Formula, Space group, Case, Method, "Distance from the Se atom to its nearest neighbour, Al (charge +1) [Å]", Displacement of the Se atom from the lattice site (charge +1) [Å], "Distance from the Se atom to its nearest neighbour, Al (charge 0) [Å]", Displacement of the Se atom from the lattice site (charge 0) [Å]
wurtzite AlN, P63mc, Se on N's site, DD-RSH-CAM, 2.27, 0.07, 2.28, 0.11